Calculated properties

a mean-field microkinetic model on optB88-vdW//rev-vdW-DF2 (worse than guessing on published processes) predicts that Cu deposited on Cu(111) by thermal ALD, precursor Cu(dmap)2, co-reactant Al(CH3)3 (doses: 10 Pa for 2 s then 100 Pa for 10 s, with 5 s purges, dmap: 1-dimethylamino-2-propoxide) (remark: this model missed its lab check; deposition by the precursor itself is probably false at low temperatures; the precursor already loosens a ligand as it lands; the model has no sink for the precursor's carbon, so any that stays limits growth; unlimited, CVD-like growth from an endless supply of gas, with solid CuAl favoured) has a net areal density of Cu atoms added per cycle at 400 °C of 120000 atoms/nm².